Calculated properties

Q: What does r2SCAN-D4//ωB97X-D3(BJ) give for the gas-phase dissociation GaH2Et → GaHEt + H (remark: not checked against measurements)?
A: The bond dissociation energy at 0 K is 3.30 eV.

Q: What does r2SCAN-D4//ωB97X-D3(BJ) give for the gas-phase dissociation Sn(tBu)(NMe2) → Sn(NMe2) + tBu (remark: not checked against measurements)?
A: The bond dissociation energy at 0 K is 1.63 eV.

Q: What does PBE0-D3(BJ)//ωB97X-D3(BJ) give for the gas-phase dissociation InH2(NH2) → InH(NH2) + H (remark: not checked against measurements)?
A: The bond dissociation energy at 0 K is 2.93 eV.

Task: estimate the r2SCAN-D4//ωB97X-D3(BJ) result for cleavage of the Mo(CO)3–PF3 bond in gas-phase Mo(CO)3(PF3) (remark: not checked against measurements).
Answer: bond dissociation energy at 0 K 1.48 eV

Task: estimate the CCSD(T)//ωB97X-D3(BJ) result for cleavage of the TeI–H bond in gas-phase TeHI (remark: not checked against measurements).
Answer: bond dissociation energy at 0 K 2.51 eV

Task: estimate the r2SCAN-D4//ωB97X-D3(BJ) result for the gas-phase dissociation Zr(OMe)4(NH3) → Zr(OMe)4 + NH3 (remark: not checked against measurements).
Answer: bond dissociation energy at 0 K 0.54 eV

Q: What does r2SCAN-D4//ωB97X-D3(BJ) give for the gas-phase dissociation GeCl2(OH)2 → GeCl(OH)2 + Cl (remark: not checked against measurements)?
A: The bond dissociation energy at 0 K is 3.88 eV.

Q: What does B2GP-PLYP-D3(BJ)//ωB97X-D3(BJ) give for the gas-phase dissociation n-C4F9 → n-C3F7 + CF2 (parent molecule: nonafluorobutyl radical) (remark: not checked against measurements)?
A: The bond dissociation energy at 0 K is 2.22 eV.

Task: estimate the B2GP-PLYP-D3(BJ)//ωB97X-D3(BJ) result for cleavage of the OsOF2–O bond in gas-phase OsO2F2 (remark: not checked against measurements).
Answer: bond dissociation energy at 0 K 4.89 eV

Q: What does r2SCAN-D4//ωB97X-D3(BJ) give for the gas-phase dissociation AlH → Al + H (remark: not checked against measurements)?
A: The bond dissociation energy at 0 K is 2.90 eV.

Task: estimate the B2GP-PLYP-D3(BJ)//ωB97X-D3(BJ) result for cleavage of the CFI–Cl bond in gas-phase CFClI (remark: not checked against measurements).
Answer: bond dissociation energy at 0 K 2.75 eV

Task: estimate the B2GP-PLYP-D3(BJ)//ωB97X-D3(BJ) result for the gas-phase dissociation nPrCHO → CH2CHO + C2H5 (parent molecule: butanal) (remark: not checked against measurements).
Answer: bond dissociation energy at 0 K 3.41 eV